DFT results

We ran r2SCAN+D3(BJ)-ATM on a Vac_Ga^{×} center in a sheet of GaInSe2 (48-atom supercell) and found that its largest spin moment on one atom is 0.097 μB.
We ran vdW-DF-cx on an ultrathin sheet of trigonal HfSSe (space group P3m1, trigonal) (2-layer) (remark: doubtful) and found that its ionization energy is 5.54 eV.
When orthorhombic Sn3GeO8 (space group Cmmm, orthorhombic) is calculated with GGA-PBE, the lattice constant a is 6.677 Å, the lattice constant b is 6.706 Å and the lattice constant c is 6.313 Å.
When Sn substituting for Ga in zinc-blende GaSb (space group F-43m) (1 in 16) is calculated with MACE-MPA-0 (machine-learned potential), the substitution energy is 0.46 eV.
When the (11-20) rhombohedral GaInTe2 surface (space group R-3m, rhombohedral) (d_slab = 6.4 Å) is calculated with GGA-PBE, the work function is 4.38 eV.
When tetragonal NiCoBa2O5 (space group P4/mmm, tetragonal) is calculated with WC, the net moment is 0.48 μB/atom.
We ran LDA (VWN) on the (010) surface of WMo (space group Cmmm) (6.7 Å film) (remark: doubtful: it includes the strain energy of another functional's geometry) and found that its surface energy is 3.53 J/m2.
When an Au_Pt center in tetragonal InHgPt (space group P4_2/mmc, tetragonal) (25% Au doping) is calculated with GGA-PBEsol (remark: doubtful: the k-mesh, or the interpolation on it, may be too coarse), the density of states within about 0.4 eV of the Fermi level is 0.387 states/eV per atom.
We ran GGA-PBEsol on a Pt_Zr^{×} center in rhombohedral PtZr3S8 (space group R-3m, rhombohedral) (vs. pure elements, 24 atoms/cell) (remark: doubtful: it includes the strain energy of another functional's geometry) and found that its defect formation energy is 3.92 eV.
When a N_O center in ferroelectric lithium metatantalate (8.33% N doping) is calculated with r²SCAN, the net spin moment of the cell is 1 μB and the largest spin moment on one atom is 0.557 μB.
When the (11-20) surface of Cd2HgSeTe2 (space group P3m1) (6.8 Å film) is calculated with r²SCAN, the mean distance to the nearest neighbour is 2.708 Å, the distance between the film's outermost nuclei is 5.056 Å and the shortest distance between two atoms is 2.601 Å.
When the (10-11) T2-Al2MgC2 surface (space group P-3m1, trigonal) (d_slab = 5.2 Å) is calculated with GGA-PBE, the electron affinity is 2.36 eV.